First-principles data

compound  symmetry  case  functional  remark  result
bare GaN(10-10)  -  reaction ZnEt2 → ZnEt* + Et* (dissociative adsorption), 0.99 nm² cell  r2SCAN+rVV10  -  highest occupied level of the slab (before the step, relative to vacuum) -5.87 eV; lowest unoccupied level of the slab (before the step, relative to vacuum) -3.95 eV; change in the cell's outward dipole (with the products adsorbed, from the surface before the step) 0.22 e Å
bare Ge(100) slab with p(2×2) dimer buckling  -  C atom (in CH3; bonded to 3 H, and to Ge of the surface; one of 2 alike) of the adsorbed product of the step AlMe2* → AlMe* + Me* (earlier: AlMe3 monomer dissociates at its bond to Me), coverage 0.78 per nm²  HSE06 ΔSCF on r2SCAN+rVV10 geometries  its lab check passed, but had no case like this; the product may have lower forms  core-level C 1s binding energy (from the vacuum level of the adsorbate-free surface, calibrated to one measured line) 288.59 eV
SiO2 on 4H-SiC(1-100)  -  O atom (bonded to 1 C at 1.47 Å and 1 Si at 1.65 Å with an angle of 128°; 5.0 Å from the defect's centre; 1.2 Å into the amorphous SiO2 from the interface) at an O vacancy (charge 0; 0.3 Å into the amorphous SiO2 from the interface) in a stack  HSE06 ΔSCF  atoms' shifts narrowly missed their lab check; one small model of the interface  core-level O 1s binding-energy shift (relative to the mean line inside the amorphous SiO2 without the defect) -0.29 eV
alpha-quartz GeO<sub>2</sub>  P3<sub>1</sub>21, no. 152  H–Hf defect pair (H<sub>i</sub>–Hf<sub>Ge</sub>), charge 0, spin 1/2, about C1 symmetry, nucleus: Ge with 4 O at 1.76 to 2.18 Å, with the most spin  DD-PBE0 on HSE06 geometries  this charge is never the stable one  quadrupole coupling eQVzz/h of ⁷³Ge 26.4 MHz; net spin on the atom (in its Voronoi cell) 0.442 electrons
cubic diamond (C)  -  substitutional Ag (AgC), net spin 2 μB at charge +1 and 3 μB at charge 0  r²SCAN  the spin is unsure; such energies were too low in their lab check  vertical emission energy if radiative (electron capture at charge +1) 3.14 eV; vertical photoionization energy (electron release from charge 0) 3.43 eV; vertical emission energy if radiative (hole capture at charge 0) 0.93 eV; vertical photoionization energy (hole release from charge +1) 1.21 eV
antipolar orthorhombic (Pbca) HfO<sub>2</sub> doped with 6.25 cat.% Sc, charge-compensated by oxygen vacancies on 1.56% of the O sites  -  clamped to the polar phase's (111) plane at -3% biaxial strain, in its own lowest orientation, one quasi-random Hf30Sc2O63 cell  PBEsol  not checked against measurements  calculated band gap (counting any defect levels) 3.68 eV
clean (0001) surface of ruthenium  -  band of the C-H stretch of CH3 bonded to Al and Ru (one mode per cell) at the reacting site after the step AlMe3 → AlMe2* + Me*, 1.0 nm² cell  r2SCAN+rVV10  not checked against measurements; the product may have lower forms  infrared intensity (per cell, field normal to the surface) 6.7 km/mol
monoclinic HfO2  P21/c  Ba on Hf's site next to interstitial F, charge 0, spin 1/2, about C1 symmetry, nucleus: Hf with 7 O at 2.05 to 2.26 Å, 2.23 Å from the atom with the most spin  HSE06  a lower, rearranged state exists  net spin on the atom (in its Voronoi cell) -0.008 electrons; net p spin on the atom (in its PAW sphere) -0.001 electrons; net d spin on the atom (in its PAW sphere) -0.008 electrons